{"formula": "an adlayer of atomic Zn on Co(0001)", "case": "0.85 nm² cell", "xc": "harmonic free energies on r2SCAN+rVV10//rev-vdW-DF2", "remark": "not checked against measurements; rough, and ignores reactions; a lower bound, as no denser layer was counted", "equilibrium coverage (200 °C, under 10 Pa of Zn) [per nm²]": 18.8, "equilibrium coverage (300 °C, under 10 Pa of Zn) [per nm²]": 18.8, "equilibrium coverage (400 °C, under 10 Pa of Zn) [per nm²]": 18.8}
{"formula": "overlayer of atomic bromine on the Sc/Si-terminated (010) surface of ScSi (lattice parameters c < a < b)", "case": "surface cell area 1.16 nm²", "xc": "harmonic free energies on RPBE//rev-vdW-DF2", "remark": "not checked against measurements; rough, and ignores reactions", "equilibrium coverage (200 °C, under 10 Pa of Br2) [per nm²]": 6.9, "equilibrium coverage (300 °C, under 10 Pa of Br2) [per nm²]": 6.9, "equilibrium coverage (400 °C, under 10 Pa of Br2) [per nm²]": 6.9}
{"formula": "layer of I adatoms on the (100) surface of HfN with mixed Hf-N termination", "case": "surface cell area 1.03 nm²", "xc": "harmonic free energies on r2SCAN+rVV10//rev-vdW-DF2", "remark": "not checked against measurements; rough, and ignores reactions; a lower bound, as no denser layer was counted", "equilibrium coverage (200 °C, under 10 Pa of I2) [per nm²]": 7.8, "equilibrium coverage (300 °C, under 10 Pa of I2) [per nm²]": 7.8, "equilibrium coverage (400 °C, under 10 Pa of I2) [per nm²]": 7.8}
{"formula": "an adlayer of atomic Br on Si-terminated ZrSi2(021) (axes c < a < b)", "case": "0.92 nm² cell", "xc": "harmonic free energies on RPBE//rev-vdW-DF2", "remark": "not checked against measurements; rough, and ignores reactions", "equilibrium coverage (200 °C, under 10 Pa of Br2) [per nm²]": 6.6, "equilibrium coverage (300 °C, under 10 Pa of Br2) [per nm²]": 6.6, "equilibrium coverage (400 °C, under 10 Pa of Br2) [per nm²]": 6.6}